Ti3NbC2P2 [P3m1] was studied in DFT (r2SCAN), where its DOS at the Fermi level equals 0.40 per eV per atom.
Pd4In3Al [P4/mmm] was studied in DFT (r2SCAN), where its DOS at the Fermi level equals 0.31 per eV per atom.
Within DFT (r2SCAN), Zr6MnRu5 [Immm] is found to have a DOS at the Fermi level of 0.26 per eV per atom.
AgAu2Zn [Imm2] was studied in DFT (r2SCAN), where its DOS at the Fermi level equals 0.28 per eV per atom.
Ag2AuSn [I-4m2] was studied in DFT (r2SCAN), where its DOS at the Fermi level equals 0.20 per eV per atom.
Within DFT (r2SCAN), shandite-type Rh3Pb2Se2 is found to have a DOS at the Fermi level of 0.41 per eV per atom.
Sr2Mn3Bi2O2 [I4/mmm] was studied in DFT (r2SCAN), where its DOS at the Fermi level equals 0.18 per eV per atom.
Ti5NbFe4 [P4/mmm] was studied in DFT (r2SCAN), where its DOS at the Fermi level equals 0.35 per eV per atom.
ScRhPdPt [Pmmm] was studied in DFT (r2SCAN), where its DOS at the Fermi level equals 1.01 per eV per atom.
Within r²SCAN+rVV10, Th3P4-type La3Se4 is found to have a DOS at the Fermi level of 0.94 per eV per atom.
Cu12Zn5Ga2 [C2/m] was studied in DFT (r2SCAN), where its DOS at the Fermi level equals 0.25 per eV per atom.
Y3Co2Zn4 [C2/m] was studied in DFT (r2SCAN), where its DOS at the Fermi level equals 0.49 per eV per atom.
Sc5MgAg4 [P4/mmm] was studied in DFT (r2SCAN), where its DOS at the Fermi level equals 0.80 per eV per atom.
Ce3In5 [Cmcm] was studied in DFT (r2SCAN), where its DOS at the Fermi level equals 0.80 per eV per atom.
Within DFT (r2SCAN), K3U2TiS6 [C2/m] is found to have a DOS at the Fermi level of 0.26 per eV per atom.
BaPd2SbP [I4/mmm] was studied in DFT (r2SCAN), where its DOS at the Fermi level equals 0.36 per eV per atom.